Calculated properties

1. hydroxylated α-cristobalite SiO2(101) (single silanols, 4.9 OH/nm²), band of the antisymmetric Si-O stretch of O bonded to two Si (one mode per cell) at the reacting site before the step O-SiH3* + H2O → O-SiH2(OH)* + H2 (earlier: SiH3(NiPr2) binds at O-H and loses NiPr2 as HNiPr2), in-plane cell area of 1.6 nm²: rev-vdW-DF2 average length of the bonds undergoing the stretching vibration 1.631 Å
2. cubic CHf (#225), Li in solid solution, chemical-potential range limited by precipitation of the pure elements or by vacancies forming spontaneously, without other compounds as competing phases: optB86b-vdW on r²SCAN geometries (remark: not checked against measurements) activation energy for interstitial diffusion at equilibrium under Hf-rich conditions, referenced to the most stable site 1.58 eV, activation energy for interstitial diffusion at equilibrium under C-rich conditions, referenced to the most stable site 1.58 eV
3. β-Si3N4(0001) slab capped with 6.0 OH/nm² and 6.0 NH/nm², etch step (*N)2(*NH)Si(OH) + HF(g) + NH3(g) → (*N)2SiF(OH)···*NH2 + NH3(g) (HF adding across the Si-N back bond (to *NH), with NH3 as the proton's relay), simulation cell of 1.50 nm²: RPBE//r²SCAN+rVV10 (remark: r2SCAN+rVV10 missed its lab check on barriers; a higher saddle may lie on the way; a lower path may exist; the saddle covers only a later part of the step; the surface is metastable, as it has a lower form) transition-state energy relative to the separated reactants 0.82 eV
4. cubic O3Sc2 (#206), N_O-Al_Sc pair, charge 0, C1 symmetry, atom: the defect's N, with 1 Al, 3 Sc and 2 O as neighbours: r²SCAN on-site IFC along the stiffest principal axis (rest of the lattice fixed) 16.6 eV/Å², on-site force constant along the intermediate principal axis (all other atoms fixed) 9.50 eV/Å², smallest eigenvalue of the on-site force-constant matrix with all other atoms held fixed 8.62 eV/Å²
5. gaseous Rh(PF3)3, name: tris(trifluorophosphine)rhodium: binary-encounter-Bethe (BEB) theory on G0W0 levels//ωB97X-D3(BJ) (remark: not checked against measurements) total electron-impact ionization cross section at the peak 23.9 Å², E(σ_max) for electron-impact ionization 102 eV
6. fluorinated monoclinic HfO2(-111), with 18.3 F per nm², surface F atom (bonded to Hf, and to In of the adsorbate; 0.1 Å above the adsorbate-free surface's top heavy atom) beside intact adsorbed InMe3, coverage 0.76 per nm²: HSE06 ΔSCF on r²SCAN+rVV10 geometries (remark: its lab check passed, but had no case like this; the surface is metastable, as it has a lower form; partly dissociated, with a bond stretched by over 18%; at best metastable, as a reacted form is lower; a bond of the surface opens) F 1s core ionization energy (relative to the vacuum level of the surface with no adsorbate, calibrated using one experimental peak) 692.10 eV
7. solid LaCl3 (P63/m), etch reaction LaCl3(s) + 2 NMe3(g) → LaCl3(NMe3)2(g): ωB97M-V//r²SCAN+rVV10 (remark: only r2SCAN+rVV10 has a lab check's verdict) overall reaction energy per removed atom 1.02 eV
8. polar orthorhombic (Pca21) ZrO2 with Y on 6.25% of the cation sites and H on 3.12% of the anion sites, zero stress, single Zr30Y2O62H2 SQS cell, homogeneous polarization switching with polar and spacer layers interchanged: r²SCAN (remark: not checked against measurements) E_reversed − E_initial (dopants fixed in place) 23.8 meV per formula unit, ½ΔP on switching, c-axis component 48.4 μC/cm2
9. Ta adatom on Pt(100): r²SCAN+rVV10 (remark: the adatom is metastable, as it's lower once it enters or rearranges the surface) adatom–surface-atom exchange energy -0.924 eV
10. third intermediate in the aqueous oxidation of the Ge-Si bond of GeH2F-SiH3 (a cluster model of SiGe) by HO2⁻, 3 further explicit waters, etchant at 1 mol/L, multistep oxidation; at this point: with the bond broken and nothing in its place: B3LYP-D4/C-PCM Ge-Si bond distance (bond to the leaving group) 4.561 Å
11. a 5-atom Re cluster on Ir(111), lowest heaped or upright form: r²SCAN+rVV10 shortest intracluster Re–Re distance 2.44 Å, nearest-neighbour distance to surface Ir 2.48 Å, net atomic charge summed over the cluster, Bader method 1.44 e, Σm_Hirshfeld over the cluster atoms (spin only) 0.0 μB, cluster–substrate binding energy excluding the relaxation of the detached cluster (positive = bound) 16.27 eV
12. adsorbate-free Mo(110), band of the symmetric C-H stretch of CH3 bonded to three Mo (one mode per cell) at the reacting site after the step NMe2* → NMe* + CH3* (earlier: NMe2 is adsorbed alone), in-plane cell area of 1.1 nm²: GGA-PBEsol (remark: the product may have lower forms) average length of the bonds undergoing the stretching vibration 1.137 Å
13. V_Ga near the interface of SiO2 on polar GaN surfaces, interface 1: Ga-polar GaN(0001) against SiO2, site 5.9 Å into GaN with 4 N neighbours: HISS (remark: one site in one model; a metastable level in HSE06; the defect moves or rebonds away from this site; not converged with the cell's size; an unsure charge correction; the same calculation in HSE06 missed its lab check) (+3/0) charge transition level above the VBM of GaN 1.06 eV
14. amorphous In-Ga-O with In:Ga = 2:1, O atom (bonded to 4 In; 3.49 Å from the defect) at interstitial H (charge +1; as a hydroxyl; nearest metals In at 2.6 Å, In at 2.6 Å, In at 2.8 Å, Ga at 2.8 Å and Ga at 3.0 Å): r²SCAN (remark: not checked against measurements; a learned potential made the glass; without the cell's charged background, about 0.2 eV higher per unit of positive charge; with the core hole its sign may differ) initial-state ΔBE(O 1s) vs. the O mean in the defect-free film 0.61 eV, O 1s binding energy shift in the initial-state approximation, relative to the same atom without the defect 0.41 eV
15. AlN, Zr_Al-Zn_Al pair, charge 0, atom: N with 2 Al at 1.86 Å, 1 Zr at 2.01 Å and 1 Zn at 2.06 Å, 2.0 Å from the defect: HSE06 ΔSCF on r²SCAN geometries (remark: such values missed their lab check) N 1s core-level shift relative to the perfect crystal -0.26 eV
16. a free-standing (001) film of 6 cation layers cut from θ (C2/m) Al2O3, indexed on a 11.8 × 2.9 × 5.6 Å cell, 2×1 cell, with 2 × (O replaced by NH) on each face per 34 Å² cell: one-shot HSE06 on r²SCAN+rVV10 orbitals and geometries (remark: not checked against measurements) formation energy per NH replacing one O of the pristine slab, using NH3 and producing H2O (negative if favorable) 0.642 eV